Computed values

DFT (r2SCAN) predicts that the oxygen-silicon pair (Oᵢ–Si_Y) in cubic O₃Y₂ (charge -1, C1 symmetry, atom: the defect's Si, with 4 O as neighbours) has an Einstein frequency along the stiffest axis (all other atoms fixed) of 658 1/cm, an Einstein-oscillator wavenumber ν̃_E for one atom vibrating along its second-stiffest axis in an otherwise rigid lattice of 638 1/cm and an Einstein wavenumber along the softest principal axis (all other atoms fixed) of 621 1/cm.